DFT results

r2SCAN predicts that the P atom at the [1-100]-axis symmetric tilt grain boundary on the (11-21) plane of hcp Ru (solute on the Ru site 1.9 Å away from the interface plane, boundary area of 0.84 nm² per solute atom) (remark: this method missed its lab check) has a segregation energy from a substitutional site in bulk Ru (negative if bound) of -0.86 eV.